DFT results

Hg3Se2Te (#44); optB88-vdW; volume: 33.2 Å³/atom